First-principles data

* rutile titanium dioxide, Cr at the Ti position (Cr_Ti), charge +1, spin 1/2, about C1 symmetry, nucleus: Ti with 6 O at 1.92 to 2.00 Å, 2.96 Å from the atom with the most spin: HSE06 hybrid DFT (remark: not checked against measurements) quadrupole coupling constant eQV_zz/h for titanium-47 -23.7 MHz, asymmetry of the EFG tensor 0.19